Crystal; Case; Functional; Remark; Result
hydroxylated α-cristobalite SiO2(101) (single silanols, 4.9 OH/nm²); "C atom (in C3H7O2Si; bonded to 3 H and Si; one of 2 alike) of the adsorbed product of the step O-SiMe2(NMe2)* + HCOOH → O-SiMe2(O2CH)* + HNMe2 (earlier: SiMe2(NMe2)2 binds at O-H and loses NMe2 as HNMe2), surface concentration Γ = 0.61 nm⁻²"; HSE06 ΔSCF on r2SCAN+rVV10 geometries; "not checked against measurements; the product may have lower forms"; C 1s binding energy shift relative to C bonded to 3 H and one Si in gas-phase SiMe2(NMe2)2 0.52 eV
gas-phase dissociation AlH2(NHMe) → AlH2 + NHMe; -; B2GP-PLYP-D3(BJ)//ωB97X-D3(BJ); not checked against measurements; ΔE_diss(0 K) 4.33 eV
oxygen as an impurity at the asymmetrical 22° (10 -9 -1 7)//(5 -11 6 7) boundary in h.c.p. ruthenium; lowest-energy solute arrangement identified, 3.37 per nm²; PBEsol + Landauer transport; "the same calculation in r2SCAN missed its lab check on pure metals' clean boundaries; a lower structure may exist"; "solute contribution to the specific grain boundary resistance 0.128 fΩ m²; specific resistance 0.796 fΩ m²; average reflection probability R for electrons incident from the (10 -9 -1 7) grain 55.2 %; average reflection probability R for electrons incident from the (5 -11 6 7) grain 56.2 %; Landauer–Büttiker conductance per unit area 0.7001 ×10¹⁵ S/m²"
aqueous cleavage of the Si-O bond of Si(OH)3-OAl(OH)3⁻ (a cluster model of a silicate of Al) by water (helped by H3PO4); with 3 extra explicit water molecules and 1 M etchant, via an associative route; ωB97M-V/SMD//B3LYP-D4; "this method missed its lab check; the change with temperature is unreliable; the metal has fewer neighbors than in many solids, so may react far more easily than its film; the metal may hold too few waters; forms with a further bridge, which can be much lower, were left out"; "Gibbs free energy barrier at 80 °C (largest rise from the reactants or any preceding minimum) 80.3 kJ/mol; log10 k (Eyring, per bond, k in s⁻¹, 80 °C, 1 M etchant) 1.0; Gibbs free energy barrier at 160 °C (largest rise from the reactants or any preceding minimum) 99.0 kJ/mol; log10 k (Eyring, per bond, k in s⁻¹, 160 °C, 1 M etchant) 1.0"
B at the coincidence boundary between W (001) and TiN (001); most stable interstitial site, 0.80 nm² per solute atom, 8:9 coincidence of surface unit cells, 45° in-plane rotation, strain in TiN of -0.2% and -0.2%; r²SCAN; "not checked against measurements; an idealized interface, with no sites tried inside the TiN"; solute trapping energy relative to an interstitial site in bulk W, negative if trapped -4.18 eV
a-SiCN:H with 21 at.% H (modeled as Si46N32C26H28); one N2 molecule, bottleneck site of one cell, centred 1.38 Å from the nearest atom of the original gas-free glass, encircled by 9 Si, 4 C and 5 N ring atoms, nearest contact nitrogen to hydrogen at 1.92 Å; r2SCAN+rVV10; "not checked against measurements; the glass is a bond-switching model; for the intact gas, which may also react with the glass"; "Ea for permeation (highest transition state on the easiest route through the glass vs. the free gas) 2.40 eV; bottleneck energy of the easiest diffusion path through the glass, relative to the most stable site 2.23 eV; ZPE-corrected minus uncorrected permeation barrier 0.06 eV"
clean RuAl(110) surface; Al atom (bonded to 3 N, and to 2 Ru and Al of the surface) of intact adsorbed Al(NMe2)3, surface concentration Γ = 1.00 nm⁻²; r2SCAN ΔSCF on r2SCAN+rVV10 geometries; not checked against measurements; "core-level Al 2p3/2 binding-energy shift (relative to Al bonded to 3 N in gaseous Al(NMe2)3, after adding the adsorbate-free surface's work function) -0.62 eV; initial-state part of the Al 2p3/2 shift (relative to Al bonded to 3 N in gaseous Al(NMe2)3, after adding the adsorbate-free surface's work function) 1.77 eV; final-state (screening) part of the Al 2p3/2 shift (relative to Al bonded to 3 N in gaseous Al(NMe2)3, after adding the adsorbate-free surface's work function) -2.39 eV"
the reaction SiCl2CH3* → SiClCH3* + Cl* on Si-terminated Mo3Si(110); -; rev-vdW-DF2; this method missed its lab check; activation barrier relative to the adsorbed reactant 0.24 eV
amorphous InGaZnO_x (In/Ga/Zn molar ratio 5/1/6); "In atom (neighbours O at 2.04, 2.05, 2.07 and 2.17 Å; nearest metal Zn at 2.92 Å; 2.27 Å from the defect) at an O vacancy (charge +1; the missing O was bonded to 1 In and 2 Zn; nearest metals Zn at 1.9 Å, Zn at 1.9 Å, In at 2.3 Å, Zn at 2.8 Å and Zn at 3.1 Å)"; LAK on r2SCAN geometries; "not checked against measurements; a learned potential made the glass; it may ionize in a larger cell; the isotropic part lacks core polarization; this form is never the stable one in HSE06"; "isotropic part of the ¹¹⁵In hyperfine tensor 143 MHz; smallest-magnitude eigenvalue of the In-115 hyperfine matrix 131 MHz; middle eigenvalue of the In-115 hyperfine matrix (ordered by magnitude) 133 MHz; strongest principal hyperfine coupling to the indium-115 nucleus 166 MHz"
amorphous HfO2 with 6.7 OH per nm²; "reaction HfCl4 → HfCl3* + Cl* at a full inhibitor layer of bis(dimethylamino)dimethylsilane (bound by SiMe2(NMe2)2 + H* → SiC4H12N* + C2H7N; 1.7 per nm²), less one molecule per cell,, 1.19 nm² cell, gas at 10 Pa"; transition-state theory on r2SCAN+rVV10; "not checked against measurements; one patch of a glass that a learned potential made; with estimated vibrations"; "log10 of the attempt frequency for reaction from the adsorbed state in s⁻¹ at 250 °C 12.7; log10 of the forward rate constant from the adsorbed state (s⁻¹) at 250 °C 8.4"
clean amorphous Al2O3 surface; "Cl atom (bonded to Al of the surface; one of 2 alike) of reacted SiCl4 (split into Cl2Si (on O) and 2 × Cl (on Al)), surface concentration Γ = 0.90 nm⁻²"; PBEsol ΔSCF on r2SCAN+rVV10 geometries; "its lab check passed, but had no case like this; one small patch, and a learned potential made the glass; other products may be lower"; Cl 2p3/2 XPS binding energy referred to the vacuum level of the surface before adsorption and calibrated to a single measured peak 204.46 eV
gaseous IrO2I; name: iododioxoiridium; ωB97M-V//ωB97X-D3(BJ); -; "O 2p component of the MO hosting the attached electron after geometry relaxation of the anion 50 %; Ir 5d component of the MO hosting the attached electron after geometry relaxation of the anion 48 %; root-mean-square radius of the excess electron's orbital at the optimized anion geometry 1.4 Å"
gaseous Pd(PF3)⁻; doublet, anion of: (trifluorophosphine)palladium; ωB97X-D3(BJ); -; r(Pd-P) 2.080 Å
a Si vacancy with added 3 H near the interface of SiO2 on Si(001) (model 3); 3.4 Å into the Si from interface 1; r²SCAN; "one site in one model; the same calculation in HSE06 missed its lab check"; 0/-1 trap level above the silicon valence band edge 0.62 eV
the gas-phase reaction Al(CH3CH2CH2CH2)(CH3)2 → Al(CH3)2 + CH3CH2CH2CH2; -; a collision-limit estimate on PBE0-D3(BJ) with Lindemann falloff; not checked against measurements; log₁₀ kub (s⁻¹), upper bound at T = 300 °C and p(N2) = 100 Pa -8.5
single gas-phase pair of neutral Sb and La atoms; head-on impact, CM-frame energies, lowest electronic state obtained; scalar-relativistic LDA; not checked against measurements; "minimum approach distance at an energy of 1 eV 2.095 Å; minimum approach distance at an energy of 3 eV 2.022 Å; minimum approach distance at an energy of 10 eV 1.854 Å; minimum approach distance at an energy of 30 eV 1.612 Å; minimum approach distance at an energy of 100 eV 1.294 Å; minimum approach distance at an energy of 300 eV 1.010 Å"